DFT results

formula & space group & functional & bulk modulus K [GPa] \\
\hline
sinoite (disilicon dinitride oxide) & - & r²SCAN & 136 \\
Th₂CO₂ & P3̄m1, no. 164 & r²SCAN & 174 \\
CaGeP₂S₆ & P2₁, no. 4 & r2SCAN+rVV10 & 29 \\
BaLaO(BO3) & P-6m2 & r²SCAN & 99 \\